Simulation summary

- monoclinic Sn₃GeS₄Se₄ [Pm, monoclinic], sheet, 2-layer stack: r²SCAN+rVV10 ionization potential (IP) 6.23 eV
- trigonal CsLiHgF₆ (11-20) surface [P312, trigonal], d_slab = 10.9 Å: DFT-LDA (remark: doubtful: the cells may differ in a second way, such as a distortion that only some of them made, so their differences needn't come from the stated change) ionization potential (IP) 7.97 eV
- tetragonal RbSrSb (100) surface [P4/nmm, tetragonal], d_slab = 8.4 Å: HSEsol ionization potential (IP) 3.56 eV
- tetragonal ordered CdS₀.₂Te₀.₈ (100) surface [I-4m2, tetragonal], d_slab = 6.8 Å: HSE12s ionization potential (IP) 5.73 eV
- trigonal Rb₂LiRhH₆ (11-20) surface [P-3m1, trigonal], d_slab = 8.9 Å: TM ionization potential (IP) 4.30 eV
- monoclinic Ga₄SiO₈ (110) surface [C2/m, monoclinic], d_slab = 8.5 Å: r²SCAN ionization potential (IP) 7.67 eV
- thortveitite-type Mn₂As₂O₇ (110) surface, d_slab = 15.7 Å: GGA-PBEsol (remark: not the ground state) ionization potential (IP) 5.11 eV
- rhombohedral ZnAlAsS (11-20) surface [R3m, rhombohedral], d_slab = 9.8 Å: r²SCAN+rVV10 ionization potential (IP) 5.83 eV
- rhombohedral LiSnBr₃ (11-20) surface [R3c, rhombohedral], d_slab = 7.2 Å: rev-vdW-DF2 ionization potential (IP) 6.43 eV
- orthorhombic Cd₂HgSe₂Te (010) surface [Imm2, orthorhombic], d_slab = 11.1 Å: GGA-PBEsol ionization potential (IP) 5.27 eV
- cubic PbS₂ (110) surface [Pa-3, cubic], d_slab = 9.7 Å: HSE ionization potential (IP) 4.96 eV
- cubic Li₂PtH₆ (111) surface [Fm-3m, cubic], d_slab = 7.6 Å: optB88-vdW ionization potential (IP) 6.47 eV
- InAlSb2 [P-4m2], (100) surface, 15.7 Å film: GGA-PBEsol ionization potential (IP) 4.62 eV
- hexagonal BaCeN₂ (11-20) surface [P6₃/mmc, hexagonal], d_slab = 3.6 Å: r²SCAN ionization potential (IP) 1.81 eV
- monoclinic CuAlTe₂ [Pm, monoclinic], sheet, 2-layer stack: r²SCAN+D3(BJ)+SOC ionization potential (IP) 4.49 eV
- monoclinic KZrSe₂F (010) surface [P2₁/m, monoclinic], d_slab = 5.7 Å: GGA-PBEsol ionization potential (IP) 4.86 eV
- triclinic LiCl₂ (100) surface [P-1, triclinic], d_slab = 14.0 Å: HSE ionization potential (IP) 8.07 eV
- Y5ScN6 [C2/m], (010) surface, 15.3 Å film: r²SCAN+rVV10 ionization potential (IP) 2.68 eV
- monoclinic Sr₂SbSnP (010) surface [P2₁/m, monoclinic], d_slab = 17.6 Å: r²SCAN+SOC ionization potential (IP) 3.89 eV
- SrCuSF [P4/nmm], (100) surface, 17.5 Å film: SG4 ionization potential (IP) 3.59 eV
- rutile MgF₂ (110) surface [P4₂/mnm, tetragonal], d_slab = 16.4 Å: HSE ionization potential (IP) 10.46 eV
- orthorhombic Ca₂BN₂Cl (001) surface [Pnma, orthorhombic], d_slab = 9.0 Å: r²SCAN ionization potential (IP) 3.09 eV
- Li₂HfCl₆, selenium substituting for chlorine (SeCl) in a sheet, 1 out of 24: HSE ionization potential (IP) 7.38 eV
- monoclinic Ga₂S₂Te (010) surface [Cc, monoclinic], d_slab = 10.4 Å: HSE ionization potential (IP) 6.01 eV